Simulation summary

DFT-HSE06 predicts that the (100) surface plane of BaAl4Sb2O12 [I4/m, No. 87] (terminated by 3 O over Al4Sb2O6, from the bulk band edges) has an electron affinity χ of 3.3 eV. DFT-HSE06 predicts that the (10-14) surface of BaMn(CO3)2 [R-3] (ending in O over O and O, from the bulk band edges) has an electron affinity χ of 0.8 eV. DFT-HSE06 gives the (011) surface of BaSe2O5 [P21/c] (ending in half a plane of O over Se, O, O, Se, half a plane of O and O, from the bulk band edges) an electron affinity χ of 2.5 eV. r2SCAN+rVV10 predicts that the (001) surface of AgC2S2O6F6 [P-1] (ending in 2 F over F, from the bulk band edges) has an electron affinity χ of 6.6 eV. DFT-HSE06 gives the (001) surface plane of ordered CdTe0.2S0.8 [I-4m2, No. 119] (terminated by half a layer of Cd over Te, from the bulk band edges) an electron affinity χ of 4.0 eV. DFT-r2SCAN gives the (010) surface plane of Mg3Nb2O8 [Cmce, No. 64] (terminated by O over MgNb, from the bulk band edges) an electron affinity χ of 3.8 eV. DFT-r2SCAN gives the (100) surface plane of α-Ba2ZrF8 (terminated by Ba over 2 F, from the bulk band edges) an electron affinity χ of 0.9 eV. DFT-HSE06 gives the (110) surface plane of CsLiCdP2O7 [Pmc21, No. 26] (terminated by 2 Cs over O, from the bulk band edges) an electron affinity χ of 1.4 eV. DFT-HSE06 gives the (11-20) surface plane of Ca10Al6Ge9 [R-3m, No. 166] (terminated by Ca over Ge, from the bulk band edges) an electron affinity χ of 3.3 eV. r2SCAN+U gives the (110) surface plane of La3MoO7 [Cmcm, No. 63] (terminated by half a layer of O over 2 O and La, from the bulk band edges) an electron affinity χ of 3.3 eV. r2SCAN+rVV10 predicts that the (110) surface plane of luzonite-type In0.75Ga0.25As [P-43m, No. 215] (terminated by As over 2 In, from the bulk band edges) has an electron affinity χ of 4.8 eV. DFT-r2SCAN predicts that the (10-10) surface plane of BiB2O4F [P32, No. 145] (terminated by F (out of BiF2) over O and Bi, from the bulk band edges) has an electron affinity χ of 2.9 eV. r2SCAN+rVV10 gives the (001) surface of NiPSe3 [C2/m] (ending in 3 Se over P, from the bulk band edges) an electron affinity χ of 4.4 eV. DFT-r2SCAN predicts that the (001) surface plane of moganite (SiO2) (terminated by O over Si, from the bulk band edges) has an electron affinity χ of 3.1 eV. Experimentally, SiO2 (amorphous) has an electron affinity of 0.9 eV (298 K). r2SCAN+rVV10 gives the (010) surface plane of Rb2TeSe2 [Cmc21, No. 36] (terminated by Te over 2 Se, from the bulk band edges) an electron affinity χ of 3.6 eV. DFT-r2SCAN predicts that the (100) surface plane of Sr2Pt(OH)8 [P21/c, No. 14] (terminated by H over O, H and O, from the bulk band edges) has an electron affinity χ of 2.1 eV.